Calculated properties

Task: estimate the DFT-PBE result for Sc4Mn2Pb5 [Ibam].
Answer: cell parameter a 9.094 Å, lattice constant b 18.72 Å and c-axis lattice parameter 5.992 Å

Task: estimate the PBE+U result for VAuO4 [C2/c].
Answer: magnetic moment per atom 0.0 μB/atom

Q: What does revPBE give for δ-WN [P-6m2] (-1.6% biaxial strain in the (0001) plane)?
A: The N(E) within ~0.2 eV of E_F is 0.500 states/eV per atom and the Fermi-surface average of v_F is 7.387 10⁵ m/s.

Q: What does DFT-PBEsol give for TaPb2LaO6 [C2/m] (-2.4% biaxial strain in the (001) plane)?
A: The conduction-band effective mass is 0.37 m_e.

Task: estimate the DFT-PBEsol result for Ti2LuCsO6 [Amm2].
Answer: conduction-band effective mass 1.82 m_e

Task: estimate the DFT-PBEsol result for AlTi [P-6m2].
Answer: N(E) within ~0.2 eV of E_F 1.245 states/eV per atom and Fermi-surface average of v_F 2.949 10⁵ m/s

Task: estimate the DFT-PBE result for cubic Laves phase Ni2La (-4.5% biaxial strain in the (001) plane, other dimensions held).
Answer: calculated energy band gap 0.0 eV
Experimentally, unstrained Ni2La (phase not stated) has a band gap of 0 eV (a metal, no gap).

Q: What does Stillinger-Weber (force field) give for Zn4TeSSe2 [P3m1] (+2% biaxial strain in the (0001) plane)?
A: The cell volume per atom is 24 Å³ per atom.

Task: estimate the DFT-PBEsol result for SrGeCO [R3m].
Answer: N(E) within ~0.2 eV of E_F 1.157 states/eV per atom and Fermi-surface average of v_F 1.722 10⁵ m/s

Q: What does AM05 give for In4Cu [I4/mmm] (remark: doubtful: it includes the strain energy of another functional's geometry)?
A: The formation enthalpy is 0.1 eV per atom.

Task: estimate the MACE-MPA-0 (machine-learned potential) result for Mo2Ti2CN3 [P3m1].
Answer: formation enthalpy -0.8 eV per atom

Q: What does PET-OMAD-S (machine-learned potential) give for Cd2Zr [I4/mmm] (-1.5% biaxial strain in the (001) plane) (remark: without LO-TO splitting)?
A: The highest optical phonon frequency at Γ is 164 cm-1.